Simulation summary

[r²SCAN] boron at the Σ5 (310)[001] symmetric tilt grain boundary in bcc molybdenum, most favorable interstitial site, 1 solute per 0.78 nm² of boundary (remark: this method missed its lab check): segregation energy from an interstitial site in bulk Mo (negative if bound) = -3.37 eV